crystal & symmetry & theory & ²⁵Mg isotropic chemical shift δ$_{iso}$ [ppm] \\
\hline
tetragonal Al$_{2}$MgGeN$_{4}$ & I-42m & GIPAW in r²SCAN-L, on the structure from r²SCAN & 80.5 \\